First-principles data

bcc Rh; r2SCAN; N(E) within ~0.2 eV of E_F 1.501 states/eV per atom; Fermi-surface average of v_F 4.350 10⁵ m/s; spin polarization P close to the Fermi level -35.92 %; maximum local spin moment 0.780 Bohr magnetons; energy relative to the face-centred cubic (fcc) structure 328.6 meV/atom
orthorhombic AlAuLiCa (Cmc2_1), on the lattice of CaMgAuAl; optB88-vdW; N(E) within ~0.2 eV of E_F 0.469 states/eV per atom
CaLaNb2O6 (R32); HSE06; N(E) within ~0.2 eV of E_F 0.374 states/eV per atom
cubic CuPtCoTi (F-43m); LDA; N(E) within ~0.2 eV of E_F 0.448 states/eV per atom; Fermi-surface average of v_F 3.261 10⁵ m/s
CaCuAl (P4/nmm); LDA; N(E) within ~0.2 eV of E_F 0.515 states/eV per atom
hexagonal TiTe2 (P6_3mc), +1.5% biaxial strain in the (0001) plane; LDA (VWN); N(E) within ~0.2 eV of E_F 0.540 states/eV per atom
cubic NiGe (P2_13); r²SCAN+SOC; N(E) within ~0.2 eV of E_F 0.391 states/eV per atom
Ag2Ga5Al (I4/mmm); PBEsol; N(E) within ~0.2 eV of E_F 0.403 states/eV per atom; elastic stiffness constant C11 74.11 GPa; elastic stiffness constant C12 83.44 GPa; elastic stiffness constant C13 62.13 GPa; elastic stiffness constant C33 105.4 GPa; elastic stiffness constant C44 -4.38 GPa
TiNb2CN2 (I4mm); TM; N(E) within ~0.2 eV of E_F 0.386 states/eV per atom
Hf2Sn (I4/mmm); LDA; N(E) within ~0.2 eV of E_F 0.512 states/eV per atom; Fermi-surface average of v_F 3.338 10⁵ m/s
TiRuAl2 (P-6m2); BEEF-vdW; N(E) within ~0.2 eV of E_F 0.638 states/eV per atom; Fermi-surface average of v_F 3.221 10⁵ m/s
orthorhombic Ta3NbSi2 (Fmm2); BEEF-vdW; N(E) within ~0.2 eV of E_F 0.599 states/eV per atom
monoclinic SnAuPd4 (C2/m), +1.5% uniaxial strain along [001], other dimensions held; PBEsol; N(E) within ~0.2 eV of E_F 0.424 states/eV per atom; strain energy per atom 2.534 meV/atom; longitudinal stress in uniaxial tension (+) or compression (−) 3.295 GPa
cubic GaCo2Fe (Fm-3m), +2.4% biaxial strain in the (001) plane; LDA; N(E) within ~0.2 eV of E_F 0.368 states/eV per atom; Fermi-surface average of v_F 4.940 10⁵ m/s; spin polarization P close to the Fermi level 20.08 %; maximum local spin moment 2.890 Bohr magnetons
tetragonal CuTiHf (I4mm); WC; N(E) within ~0.2 eV of E_F 0.612 states/eV per atom; Fermi-surface average of v_F 3.393 10⁵ m/s
SrMg6Y (P4/mmm); LDA; N(E) within ~0.2 eV of E_F 0.862 states/eV per atom
CaAlLaAg (P4mm); PBEsol (remark: doubtful); N(E) within ~0.2 eV of E_F 0.645 states/eV per atom; Fermi-surface average of v_F 2.656 10⁵ m/s
cubic Cd2Ir (Fm-3m), on the lattice of IrIn2; N12-SX; N(E) within ~0.2 eV of E_F 0.338 states/eV per atom; Fermi-surface average of v_F 7.448 10⁵ m/s
tetragonal InTiHf2C (P4/mmm); LDA; N(E) within ~0.2 eV of E_F 0.654 states/eV per atom
cubic SnLa3O (Pm-3m); r2SCAN; N(E) within ~0.2 eV of E_F 0.861 states/eV per atom; VRH shear modulus G 36.73 GPa; isotropic Young's modulus in the Voigt–Reuss–Hill (VRH) scheme 94.77 GPa; elastic stiffness constant C11 131.5 GPa; elastic stiffness constant C12 47.12 GPa; elastic stiffness constant C44 33.47 GPa
hexagonal Cu2Ni3Y (P6/mmm); WC; N(E) within ~0.2 eV of E_F 0.684 states/eV per atom
cubic Cu4WHf (F-43m); LDA; N(E) within ~0.2 eV of E_F 1.303 states/eV per atom; maximum local spin moment 0.000 Bohr magnetons
ZnNbCu4 (F-43m); PBEsol; N(E) within ~0.2 eV of E_F 0.836 states/eV per atom; VRH shear modulus G 61.77 GPa; isotropic Young's modulus in the Voigt–Reuss–Hill (VRH) scheme 165.1 GPa; elastic stiffness constant C11 221.5 GPa; elastic stiffness constant C12 141.0 GPa; elastic stiffness constant C44 82.35 GPa
tetragonal ZnPt4Mg3 (I4/mmm); r²SCAN+D3(BJ)-ATM; N(E) within ~0.2 eV of E_F 0.213 states/eV per atom
rhombohedral SnAuAg (R-3m); LDA; N(E) within ~0.2 eV of E_F 0.315 states/eV per atom
monoclinic Nb4Zr (C2/m); r2SCAN; N(E) within ~0.2 eV of E_F 1.506 states/eV per atom
tetragonal ZnHf2La (P4/mmm); r²SCAN+D3(BJ)-ATM; N(E) within ~0.2 eV of E_F 0.615 states/eV per atom; Fermi-surface average of v_F 3.416 10⁵ m/s
rhombohedral MoNbTa2C3 (R3m); SG4; N(E) within ~0.2 eV of E_F 0.446 states/eV per atom
trigonal GaIn2As2Sb (P-3m1), +1.12% shear strain between [0001] and [1-100]; r2SCAN; N(E) within ~0.2 eV of E_F 0.428 states/eV per atom; strain energy per atom 0.380 meV/atom; τ_shear 0.441 GPa
tetragonal In2Ni (I4/mcm); HSE06 (remark: doubtful); N(E) within ~0.2 eV of E_F 0.339 states/eV per atom
antiperovskite InNi3C; HSE06; N(E) within ~0.2 eV of E_F 0.284 states/eV per atom
trigonal Mo3TiC2N2 (P-3m1); optB88-vdW; N(E) within ~0.2 eV of E_F 0.437 states/eV per atom